Simulation summary

Formula, Space group, System, Functional, Computed maximum gap around the Fermi energy [eV], Computed occupied-unoccupied gap [eV], lab value
F5 Sr1 Ti1, "C2/c, No. 15", "substitutional Pb on the Ti site (Pb_Ti), 1 in 4", r²SCAN, 2.447, 0.000, -
BeAg2SiSe4, I-4, "S substituting for Se, 1 in 16", r²SCAN, 1.918, 1.918, -
Sr2ZnS3, Pnma, -, DD-r2SCANH, 4.061, 4.061, -
high-pressure clinoenstatite (magnesium metasilicate), "C2/c, No. 15", "substitutional Nb on the Si site (Nb_Si), 1 in 8", r2SCAN+rVV10, 3.547, 1.415, "undoped MgSiO3 (enstatite, Pbca): band gap = 8.8 eV (300 K, normal-incidence specular reflectance)"
As2 Mg2 Zn1, "P3m1, No. 156", -, BLYP, 0.613, 0.613, -
Pb7 S2 Se2 Te3, "C2/m, No. 12", "neutral vacant Te site (Va_Te) (site 2 of 2), 42-atom cell", r²SCAN, 0.430, 0.430, -
stannite-type silver zinc tin sulfide, -, "substitutional P on the Sn site (P_Sn), 1 in 4", HSE, 1.056, 0.000, -
Br5 Cs3 Li2, "Cm, No. 8", -, HSE, 5.459, 5.459, -